Computed values

According to r2SCAN+U, Na2Fe(SO4)2·2H2O (space group P21/c) has a rigidity modulus of 22.0 GPa, a Young's modulus of 57.0 GPa, a transverse contraction ratio of 0.29, a density of 2.83 g/cm³, a B of 45.7 GPa and an A^U of 0.58.
According to r²SCAN, In₃MgSr₃ (space group #12) has a rigidity modulus of 14.7 GPa, a Young's modulus of 38.0 GPa, a transverse contraction ratio of 0.29, a density of 4.40 g/cm³, a B of 30.7 GPa and an A^U of 1.4.